Calculated properties

## Cu₂MgSnTe₄ (space group I4̄2m)
a search for surface states (r2SCAN+rVV10) results
remark: a narrow gap among heavy atoms, without spin-orbit coupling
computed extent of unoccupied surface states into the band gap: 0.00 eV
computed band gap narrowing due to occupied surface states: 0.00 eV
computed portion of the bandgap spanned by surface states: 0.00 eV

## stannite CZGS
a search for surface states (r2SCAN) results
computed extent of unoccupied surface states into the band gap: 0.00 eV
computed band gap narrowing due to occupied surface states: 0.00 eV
computed portion of the bandgap spanned by surface states: 0.00 eV

## BiGaTe (space group Pnma)
a search for surface states (r2SCAN+rVV10) results
remark: may differ on a face or cut of like energy
computed extent of unoccupied surface states into the band gap: 0.00 eV
computed band gap narrowing due to occupied surface states: 0.00 eV
computed portion of the bandgap spanned by surface states: 0.00 eV

## CdZn2Te3 (space group Cc)
a search for surface states (r2SCAN+rVV10) results
remark: may differ on a face or cut of like energy
computed extent of unoccupied surface states into the band gap: 0.00 eV
computed band gap narrowing due to occupied surface states: 0.00 eV
computed portion of the bandgap spanned by surface states: 0.00 eV

## Ag₄CdGe₂S₇ (space group Cc)
a search for surface states (r2SCAN) results
remark: a learned potential puts a cut that couldn't be used 0.09 J/m² lower
computed extent of unoccupied surface states into the band gap: 0.00 eV
computed band gap narrowing due to occupied surface states: 0.00 eV
computed portion of the bandgap spanned by surface states: 0.00 eV

## Cu2CdGeTe3Se (space group Cm)
a search for surface states (r2SCAN) results
remark: a narrow gap among heavy atoms, without spin-orbit coupling
computed extent of unoccupied surface states into the band gap: 0.00 eV
computed band gap narrowing due to occupied surface states: 0.00 eV
computed portion of the bandgap spanned by surface states: 0.00 eV

## Ga₄Al₂O₉ (space group P3̄c1)
a search for surface states (r2SCAN) results
computed extent of unoccupied surface states into the band gap: 0.25 eV
computed band gap narrowing due to occupied surface states: 0.01 eV
computed portion of the bandgap spanned by surface states: 0.25 eV

## erbium titanate (space group Fd3̄m)
a search for surface states (r2SCAN) results
remark: 4f levels left out
computed extent of unoccupied surface states into the band gap: 0.06 eV
computed band gap narrowing due to occupied surface states: 0.19 eV
computed portion of the bandgap spanned by surface states: 0.26 eV

## Th₂AsON (space group P3m1)
a search for surface states (r2SCAN) results
remark: a learned potential puts a cut that couldn't be used 0.34 J/m² lower
computed extent of unoccupied surface states into the band gap: 0.00 eV
computed band gap narrowing due to occupied surface states: 0.15 eV
computed portion of the bandgap spanned by surface states: 0.15 eV

## arsenopyrite-type RuSbS
a search for surface states (r2SCAN) results
remark: may differ on a face or cut of like energy
computed extent of unoccupied surface states into the band gap: 0.28 eV
computed band gap narrowing due to occupied surface states: 0.43 eV
computed portion of the bandgap spanned by surface states: 0.72 eV

## calcium orthostannate (space group Fd3̄m)
a search for surface states (r2SCAN) results
computed extent of unoccupied surface states into the band gap: 0.00 eV
computed band gap narrowing due to occupied surface states: 0.97 eV
computed portion of the bandgap spanned by surface states: 0.97 eV

## LaCO (space group C2/m)
a search for surface states (r2SCAN) results
remark: may differ on a face or cut of like energy
computed extent of unoccupied surface states into the band gap: 0.05 eV
computed band gap narrowing due to occupied surface states: 0.13 eV
computed portion of the bandgap spanned by surface states: 0.18 eV

## YAgTe₂ (space group P4̄2₁m)
a search for surface states (r2SCAN+rVV10) results
computed extent of unoccupied surface states into the band gap: 0.00 eV
computed band gap narrowing due to occupied surface states: 0.00 eV
computed portion of the bandgap spanned by surface states: 0.00 eV

## Ag₂BeGeSe₄ (space group I4̄)
a search for surface states (r2SCAN) results
remark: may differ on a face or cut of like energy; a learned potential puts a cut that couldn't be used 0.08 J/m² lower
computed extent of unoccupied surface states into the band gap: 0.13 eV
computed band gap narrowing due to occupied surface states: 0.31 eV
computed portion of the bandgap spanned by surface states: 0.44 eV

## AlSbTe (space group Pnma)
a search for surface states (r2SCAN+rVV10) results
remark: may differ on a face or cut of like energy
computed extent of unoccupied surface states into the band gap: 0.42 eV
computed band gap narrowing due to occupied surface states: 0.23 eV
computed portion of the bandgap spanned by surface states: 0.65 eV

## ScGaO₃ (space group P6₃cm)
a search for surface states (r2SCAN) results
computed extent of unoccupied surface states into the band gap: 0.10 eV
computed band gap narrowing due to occupied surface states: 0.17 eV
computed portion of the bandgap spanned by surface states: 0.27 eV

## Zn₂TaN₃ (space group Cmc2₁)
a search for surface states (r2SCAN) results
computed extent of unoccupied surface states into the band gap: 0.09 eV
computed band gap narrowing due to occupied surface states: 0.07 eV
computed portion of the bandgap spanned by surface states: 0.16 eV

## ZnGaPS (space group Pmm2)
a search for surface states (r2SCAN+rVV10) results
computed extent of unoccupied surface states into the band gap: 0.00 eV
computed band gap narrowing due to occupied surface states: 0.00 eV
computed portion of the bandgap spanned by surface states: 0.00 eV

## aluminium tantalate (space group C2/m)
a search for surface states (r2SCAN) results
remark: may differ on a face or cut of like energy
computed extent of unoccupied surface states into the band gap: 0.00 eV
computed band gap narrowing due to occupied surface states: 0.39 eV
computed portion of the bandgap spanned by surface states: 0.39 eV

## Sr2Ta2O7 (space group Cmcm)
a search for surface states (r2SCAN) results
computed extent of unoccupied surface states into the band gap: 0.00 eV
computed band gap narrowing due to occupied surface states: 0.12 eV
computed portion of the bandgap spanned by surface states: 0.12 eV

## wurtz-kesterite Ag₂ZnSiS₄
a search for surface states (r2SCAN) results
computed extent of unoccupied surface states into the band gap: 0.00 eV
computed band gap narrowing due to occupied surface states: 0.06 eV
computed portion of the bandgap spanned by surface states: 0.06 eV

## CaAl2Si2-type BaCd₂As₂ (space group P3̄m1)
a search for surface states (r2SCAN+rVV10) results
computed extent of unoccupied surface states into the band gap: 0.00 eV
computed band gap narrowing due to occupied surface states: 0.00 eV
computed portion of the bandgap spanned by surface states: 0.00 eV

## ordered ZnTe₀.₈₇₅S₀.₁₂₅ (space group F4̄3m)
a search for surface states (r2SCAN+rVV10) results
computed extent of unoccupied surface states into the band gap: 0.00 eV
computed band gap narrowing due to occupied surface states: 0.00 eV
computed portion of the bandgap spanned by surface states: 0.00 eV

## chalcopyrite BeGeP₂
a search for surface states (r2SCAN) results
remark: may differ on a face or cut of like energy
computed extent of unoccupied surface states into the band gap: 0.43 eV
computed band gap narrowing due to occupied surface states: 0.00 eV
computed portion of the bandgap spanned by surface states: 0.43 eV